crystal  symmetry  method  result
monoclinic silver orthovanadate (Ag₃VO₄)  C2/c, no. 15  DFT-HSE06  calculated E_g 2.05 eV
tetragonal Fe₅Ni₃(113) surface  P4/mmm, no. 123  DFT-r2SCAN  E_vac − E_F 4.64 eV
cubic CaCu₃Ir₄O₁₂  Im3̄, no. 204  DFT-r2SCAN  B_0 241 GPa
trigonal calcium magnesium nitride (CaMg₂N₂)  P3̄m1, no. 164  the study of doping limits (r2SCAN, against HSE06's band edges)  n-type doping limit (E_CBM − E_F) 0.33 eV; VBM-referenced Fermi energy at the hole-doping limit 0.20 eV